Ba1 Hf1 O6 Sr1 Zr1 (Pmmm), external pressure of 10 GPa; PBEsol; mean atomic volume: 13 Å³/atom